Computed values

W0.75Pt0.25Se2 [P63/mmc], random alloy | r2SCAN+rVV10 (remark: The cell didn't keep the structure that is given, since its atoms lie 0.35 Å (rms) from their sites, so its values are those of a distorted form) | ⟨W–Se⟩ bond length: 2.55 Å | ⟨Pt–Se⟩ bond length: 2.69 Å
Re0.5Hf0.5 [P63/mmc], random alloy | DFT (r2SCAN) (remark: The cell didn't keep the structure that is given, since the atoms of one kind of site moved 0.43 Å together, its atoms lie 0.41 Å (rms) from their sites and it was strained by 11%, so its values are those of a distorted form) | average Re–Re bond length: 2.93 Å | ⟨Re–Hf⟩ bond length: 2.97 Å | average Hf–Hf bond length: 3.06 Å
Pb0.629Ge0.371Te [Fm-3m], random substitutional alloy | r2SCAN+rVV10 (remark: The cell didn't keep the structure that is given, since the atoms of one kind of site moved 0.13 Å together, so its values are those of a distorted form) | ⟨Pb–Te⟩ bond length: 3.24 Å | ⟨Ge–Te⟩ bond length: 3.10 Å
Zn0.756Pb0.244S [F-43m], random substitutional alloy | DFT (r2SCAN) (remark: The cell didn't keep the structure that is given, since its atoms moved up to 1.6 Å from their sites and it was strained by 4%, so its values are those of a distorted form) | ⟨Zn–S⟩ bond length: 2.37 Å | ⟨Pb–S⟩ bond length: 2.83 Å